Computed values

compound, symmetry, case, theory, net magnetic moment [μB/atom]
orthorhombic CrCTe, Cmc21, at the lattice parameters of MoCTe, PBE, 0.74
tetragonal FeCo2PdNi4, P-4m2, -, r2SCAN+rVV10, 1.22
tetragonal CoAgCu2, P4/mmm, pressurized to 5 GPa, PBEsol, 0.41
hexagonal Fe8SiGe3, P-6m2, pressurized to 2.5 GPa, PBEsol, 1.10